First-principles data

the gas-phase protolysis InCp + HCOOH → In(HCOO) + CpH; PW6B95-D3(BJ)//ωB97X-D3(BJ) (remark: the same calculation in ωB97M-V missed its lab check on activation energies); 298 K activation enthalpy for the singlet channel measured from the separated-reactant asymptote: 49.1 kJ/mol
the gas-phase addition MoO2Cl2 + SiH4 → MoO(SiH3)(OH)Cl2; r²SCAN-D4//ωB97X-D3(BJ) (remark: not checked against measurements); 298 K activation enthalpy for the singlet channel measured from the separated-reactant asymptote: 166.4 kJ/mol